Simulation summary

- Ca2PtSnO6 [P21/c], Pt on Sn's site, in the growth that favours it most: r2SCAN with HSE06 band edges E_form at the VBM (q = +1) 0.13 eV, E_form at the VBM (q = 0) 0.24 eV, E_form at the VBM (q = -1) 2.61 eV, E_form at the VBM (q = -2) 5.32 eV
- TiP2 [Pnma], (001) surface, ending in half a plane of P over P: r2SCAN vacuum work function 5.10 eV
- Ba4In6O13(0 1 0) surface [No. 45], terminated by InO over O, from the bulk band edges: HSE06 conduction band minimum below the vacuum level 4.28 eV
- La2NI2Cl [No. 12]: r2SCAN+rVV10 monolayer electron affinity χ 4.00 eV, layer thickness between outermost atomic planes 6.72 angstrom, strain ε of the layer when freed from the bulk -0.5 %, bulk interlayer spacing 8.14 angstrom, closest interlayer contact distance 3.72 angstrom